DFT results

We ran rev-vdW-DF2 on bond scission in NH2* yielding NH* + H* on Si-terminated TiSi(210) (axes chosen so that b < c < a) (remark: not checked against measurements) and found that its reaction energy with each species adsorbed separately is -0.46 eV.

We ran DFT (PBEsol) on layered hexagonal (held flat) Al0.75Sc0.25N with Ga on 8.33% of the cation sites (clamped to the wurtzite phase's (0001) plane at -1% biaxial strain, one quasi-random Al32Sc12Ga4N48 cell) (remark: not checked against measurements) and found that its lattice parameter a is 3.197 Å and its lattice constant c is 4.546 Å.

When a Zn atom (neighbours O at 1.96, 1.97, 1.98 and 2.11 Å; H at 1.74 Å; nearest metal Zn at 2.90 Å; 1.74 Å from the defect) at interstitial H (charge 0; as H on metal; nearest metals Zn at 1.7 Å, In at 2.5 Å, Zn at 3.1 Å, In at 3.1 Å and In at 3.3 Å) in amorphous mixed oxide of indium, gallium and zinc in the atomic proportions 5:1:6 is calculated with DFT (r2SCAN) (remark: a learned potential made the glass; the structure isn't a minimum in HSE06; the isotropic part lacks core polarization; this form is never the stable one in HSE06), the isotropic HFCC of ⁶⁷Zn is -82.0 MHz, the smallest-magnitude principal value of the ⁶⁷Zn hyperfine tensor is -71.0 MHz, the principal value of A(⁶⁷Zn) with the second-largest magnitude is -75.0 MHz and the ⁶⁷Zn hyperfine principal value (largest in magnitude) is -99.0 MHz.

When a (601)-oriented surface of cubic titanium nitride (#225) (stepped surface with (100) terraces, unreconstructed) is calculated with LDA on rescaled PBEsol geometries (remark: not checked against measurements), the surface energy is 2.0 J/m².

We ran hybrid DFT (HSE06) on Cu on Te's site in free-standing monolayer 2H-MoTe2 (remark: such sites, shapes and spins missed their lab check) and found that its spin magnetic moment per supercell, charge state +1 is 0.0 Bohr magnetons, its shortest Cu–Mo interatomic distance at charge +1 is 2.65 Å, its Bader (QTAIM) charge of the Cu atom, q = +1 is -0.02 e, its spin magnetic moment per supercell, charge state 0 is 1 Bohr magnetons, its shortest Cu–Mo interatomic distance at charge 0 is 2.62 Å and its Bader (QTAIM) charge of the Cu atom, q = 0 is -0.04 e.

When an O atom (of a hydroxyl; neighbours Zn at 2.05 Å (which has 4 O), In at 2.22 Å (5 O), In at 2.25 Å (6 O); H at 0.966 Å; 0.97 Å from the defect) at interstitial H (charge +1; as a hydroxyl; nearest metals Zn at 2.5 Å, In at 2.8 Å, In at 2.8 Å, Ga at 3.0 Å and In at 3.1 Å) in melt-quenched amorphous InGaZnO4 (quench rate 270 K/ps) is calculated with DFT (r2SCAN) (remark: not checked against measurements; a learned potential made the glass; without the cell's charged background, about 0.2 eV higher per unit of positive charge; with the core hole its sign may differ), the initial-state O 1s core-level binding energy shift relative to the O average in the defect-free film is 1.10 eV and the initial-state O 1s core-level binding energy shift relative to the same atom in the defect-free structure is 1.98 eV.

We ran DFT (r2SCAN) on an O vacancy near the interface of amorphous SiO2 on amorphous InGaZnO4 (model 2) (6.6 Å into the amorphous InGaZnO4 from interface 1, at a site bonded to 3 Ga + 1 In, Fermi level at the VBM of amorphous InGaZnO4, against O2 molecules) (remark: one site in one model; not checked against measurements) and found that its formation energy of the defect with charge q = +1 is 3.81 eV and its formation energy of the defect with charge q = 0 is 4.93 eV.

When an O atom (bonded to 2 Ga and 1 Zn at 1.83 to 2.07 Å) in amorphous In-Ga-Zn oxide (In:Ga:Zn = 1:4:1) (defect-free, quenched sample 1) is calculated with LAK on r²SCAN geometries (remark: such values missed their lab check; a learned potential made the glass), the ¹⁷O quadrupolar coupling constant C_Q is 4.48 MHz.

When the reaction Ir(C2H4)2(Cp)* + H* → Ir(C2H4)2* + CpH* on Si-terminated IrSi(011) (axes b < a < c) is calculated with RPBE//rev-vdW-DF2 (remark: this method puts whole depositions too far uphill; an adsorbed state has a lower form, perhaps behind a barrier), the reaction energy with each species adsorbed separately is -2.08 eV.

When H atom transfer from adsorbed SiH3OCH(CH3)2 to the Si-terminated C54-TiSi2(111) surface, leaving SiH2OCH(CH3)2* is calculated with harmonic transition-state theory on rev-vdW-DF2 (remark: this method missed its lab check on barriers), the log10 kf(200 °C) in s⁻¹ is 11.4, the log10 kf(300 °C) in s⁻¹ is 11.6, the log10 kf(400 °C) in s⁻¹ is 11.7, the log10 of the backward rate constant in site⁻¹ s⁻¹ at 300 °C and unit coverages is 7.3 and the log10 of the fraction of gas-phase collisions with the surface that lead to reaction at 300 °C is -0.4.

We ran PBEsol on r²SCAN+rVV10 geometries on a Pca2_1 ZrO2 (010) slab in vacuum (6 cation layers) (P ∥ c, 1 HF(ads) per face, 27 Å² cell) (remark: not checked against measurements) and found that its surface energy (mean of both faces, relative to the crystal and free HF at 0 K) is 0.4 J/m², its total energy referenced to the bulk monoclinic (P21/c) crystal and isolated HF molecules at T = 0 K is 170.6 meV per cation, its bulk energy of the parent phase with respect to monoclinic P21/c bulk is 52.3 meV per cation and its [E(slab + n HF) − E(bare slab) − n E(HF)]/n is -2.150 eV.

We ran transition-state theory on r²SCAN+rVV10 on the reaction CH3* + H* → CH4(g) (recombinative desorption) at two neighbouring rebonded atoms at a step's foot (Ge-CH3 and Ge-H) on otherwise Cl-covered Si(001)-(2×1) with SB steps (rebonded) (cell cross-section 4.73 nm² parallel to the surface) (remark: this method missed its lab check on barriers; a state with two lone dangling bonds may have a lower, spin-polarized form) and found that its log10 of the rate constant in s⁻¹ at 400 °C is -4.4, its log10 of the rate constant in s⁻¹ at 600 °C is -0.3, its log10 of the rate constant in s⁻¹ at 800 °C is 2.2 and its log10 of the rate constant in s⁻¹ at 1000 °C is 3.9.

We ran transition-state theory on optB88-vdW//r²SCAN+rVV10 on the reaction C4H10N* + H* → BuNH2 at a full inhibitor layer of butylamine (bound by BuNH2 + OH* → C4H10N* + H2O; 4.2 per nm²) on amorphous HfO2 with 6.7 OH per nm² (1.19 nm² cell) (remark: r2SCAN+rVV10 missed its lab check on layers' densities and losses; one patch of a glass that a learned potential made) and found that its lg(r_net / s⁻¹) per site, competing pathways excluded, T = 150 °C is 4.7, its lg(r_net / s⁻¹) per site, competing pathways excluded, T = 250 °C is 6.6, its lg(r_net / s⁻¹) per site, competing pathways excluded, T = 350 °C is 7.6 and its lg(r_net / s⁻¹) per site, competing pathways excluded, T = 450 °C is 8.3.

We ran optB88-vdW//rev-vdW-DF2 on the reaction 23 NiSi(s) + Ni(Me-amd)2(g) → 12 Ni2Si(s) + Si3N4(s) + 8 SiC(s) + 9 H2(g) (Me-amd: N,N'-dimethylacetamidinate) (remark: this method missed its lab check, putting depositions too far uphill) and found that its ΔEel for the reaction is -9.29 eV, its ΔG at 200 °C with each gas at 1 bar is -14.75 eV, its ΔG at 300 °C with each gas at 1 bar is -15.51 eV and its ΔG at 400 °C with each gas at 1 bar is -16.26 eV.

When a Ga atom (neighbours O at 1.80, 1.81, 1.89 and 1.89 Å; nearest metal Ga at 3.09 Å; 2.49 Å from the defect) at interstitial H (charge 0; as H on metal; nearest metals Zn at 1.9 Å, Zn at 2.5 Å, Ga at 2.5 Å, Zn at 2.7 Å and Ga at 3.0 Å) in amorphous In-Ga-Zn oxide (In:Ga:Zn = 1:3:2) is calculated with HSE06 on r²SCAN geometries (remark: a learned potential made the glass; the structure isn't a minimum in HSE06; this method's Ga and In couplings were 30 to 70% too small in two measured radicals; the isotropic part lacks core polarization; this form is never the stable one in HSE06), the isotropic ⁶⁹Ga hyperfine interaction A_iso is -45.5 MHz, the ⁶⁹Ga principal HFCC (smallest in magnitude) is -44.4 MHz, the ⁶⁹Ga hyperfine coupling Ayy (intermediate-magnitude principal value) is -45.3 MHz and the largest-magnitude principal value of the ⁶⁹Ga hyperfine tensor is -46.7 MHz.

When an isolated Ru adatom on Ta(110) with 25% Sb in the top layer is calculated with DFT (PBEsol) (remark: not checked against measurements; probably depends on the cell's size; the added element's arrangement is assumed), the activation energy for adatom hopping along the easiest direction is 1.098 eV and the adatom–substrate atom exchange barrier is 0.462 eV.